With r2SCAN+SOC, we obtain for Ba2ScSnO6 (Fm-3m) a near-Fermi-level density of states (DOS, window half-width ≈ 0.4 eV) of 0.712 states/eV per atom.

Calculations on a Pt_Ga center in MAX-phase Ti2GaC (1 in every 8 substituted) with optB88-vdW (remark: doubtful: it includes the strain energy of another functional's geometry) yield a substitution energy E_sub of 0.01 eV.

With PET-OMat-S (machine-learned potential), we obtain for a Cu_Pt center in BaPtP2 (P2/m, #10) (1 in every 8 substituted) a substitution energy E_sub of 1.64 eV.

Calculations on a Fe_Pd center in KNaPdSe2 (Cmc2_1, #36) (1 in every 6 substituted) with HSE06 yield a calculated largest energy gap near the Fermi level of 1.546 eV, a calculated E_LUMO − E_HOMO of 1.546 eV, a total spin magnetic moment of the cell of 4 μB and a maximum local spin moment of 3.536 μB.

With r2SCAN, we obtain for Fe5Pt3PdNi (110) (P4mm, #99) (3.8-Å-thick slab) a spin polarisation near the Fermi level of -60.88 % and a maximum local spin moment of 3.426 μB.

Calculations on a Fe_Sn center in ilmenite-type calcium stannate (1 in every 8 substituted) with r2SCAN yield an a of 5.470 Å, a lattice constant c of 15.26 Å, a ⟨d⟩ from the doped site to its 6 NNs of 1.983 Å and a lattice volume change on a per-atom basis of -1.403 %.

With r2SCAN+rVV10, we obtain for HFeO2 (P1, #1) an a of 3.081 Å, a b-axis length of 3.814 Å and a lattice constant c of 6.384 Å.

With HSE06, we obtain for a neutral Al-on-Ni antisite (site 1 of 2) in Co2PtNi2Al5 (P4mm) (40-atom cell) a near-Fermi-level density of states (DOS, window half-width ≈ 0.4 eV) of 0.284 states/eV per atom.

With r2SCAN, we obtain for K2SrNiN6O12 (Fm-3) a calculated largest energy gap near the Fermi level of 1.865 eV and a calculated E_LUMO − E_HOMO of 1.865 eV.

With r2SCAN+rVV10, we obtain for a sheet of Hf3Se2 (I4/mmm, #139) (3-layer stack) (remark: doubtful) a work function φ of 3.94 eV.

Calculations on ZrSe2 (zirconium diselenide) (R-3m, #166) with LDA (remark: doubtful: it includes the strain energy of another functional's geometry) yield an E_form of -1.33 eV atom⁻¹.

Calculations on a V_Ba^× center in BaCoSi (P4/nmm, #129) (24-atom cell, μi = μi(pure element)) with r2SCAN (remark: doubtful) yield a formation energy E_f of 2.25 eV.

With LDA, we obtain for θ-Al2Cu (101) (3.8-Å-thick slab) a work function φ of 4.64 eV.

With HSEsol, we obtain for CoAuSn6 (10-10) (R-3, #148) (9.1-Å-thick slab) (remark: doubtful) a near-Fermi-level density of states (DOS, window half-width ≈ 0.2 eV) of 0.340 states/eV per atom.

Calculations on CoPtNiAl (R3m, #160) with PBEsol yield a compression modulus of 198 GPa.

With MACE-MPA-0 (machine-learned potential), we obtain for Sr3PtGa3Ge2 (P-62m, #189) an elastic stiffness constant C44 of 36.96 GPa, a Poisson's ratio (Hill) of 0.303, a longitudinal sound velocity vl (polycrystalline) of 3.504 km/s, a polycrystalline transverse sound velocity of 1.862 km/s and a Debye temperature from elastic constants of 215.7 K.

Calculations on SrMgZn (P-6m2) with PBEsol yield a near-Fermi-level density of states (DOS, window half-width ≈ 0.4 eV) of 0.763 states/eV per atom.

Calculations on CoPTe (010) (Pca2_1, #29) (5.8-Å-thick slab) with GW (G0W0@PBE) yield a calculated band gap of 0.95 eV.

With HSE06, we obtain for Ba5Ag2Sn (Fmmm, #69) a near-Fermi-level density of states (DOS, window half-width ≈ 0.4 eV) of 0.764 states/eV per atom.

Calculations on an Ag_Pd center (site 2 of 2) in NaPd3Ge2 (Imma, #74) (1 in every 18 substituted) with HSE06 yield a substitution energy E_sub of 1.44 eV.

With vdW-DF-C09, we obtain for MoRuGe4 (010) (P2_1/m, #11) (3.5-Å-thick slab) a work function φ of 4.52 eV.

Calculations on the (101) surface of Pd5Ni (P4/mmm) (5.3 Å film) with HISS yield a near-Fermi-level density of states (DOS, window half-width ≈ 0.2 eV) of 0.200 states/eV per atom, a spin polarisation near the Fermi level of -14.37 % and a maximum local spin moment of 1.538 μB.

With PBEsol, we obtain for B19 MoRh (001) (Pmma, #51) (4.8-Å-thick slab) a work function φ of 5.22 eV.

With PBEsol, we obtain for a (101) film of Sr6Sb3O2 (around 15 Å in thickness, indices relative to the ordered structure's axes, outermost O exchanged for C) a calculated band gap of 0.00 eV.

With r2SCAN, we obtain for ordered GaP0.6Sb0.4 (Imm2, #44) a calculated direct gap Eg,dir of 0.613 eV.

Calculations on Cd substituting for Sb (site 3 of 3) in Mo2Sb3 (C2/m) (1 in 18) with PET-OMat-S (machine-learned potential) yield a substitution energy E_sub of 1.15 eV.

Calculations on a sheet of Lu2SnCl2 (P-3m1, #164) (layer count 1) with rev-vdW-DF2 yield an E_form of -1.43 eV atom⁻¹.

With PBEsol, we obtain for CaZnO2 (001) (Pnma, #62) (10.7-Å-thick slab) an electron affinity (EA) of 4.15 eV.

With rVV10, we obtain for a sheet of MgV2O2F8 (C2/m, #12) (layer count 1) (remark: doubtful) an electron effective mass of 7.18 m₀.

With HSE06, we obtain for a (110) film of ScAuAgGa (t ≈ 9 Å, outermost Ag atoms replaced with Li) a work function φ of 3.02 eV.

Calculations on a neutral N vacancy (site 3 of 5) in Ga2Al4N5As (Cm) (24-atom cell) with PBEsol yield a near-Fermi-level density of states (DOS, window half-width ≈ 0.4 eV) of 0.126 states/eV per atom.

With r2SCAN, we obtain for a (001) film of YFe4Sn6 (around 9 Å in thickness, indices relative to the ordered structure's axes, outermost Sn exchanged for Ge) a magnetic moment of 0.82 μB/atom.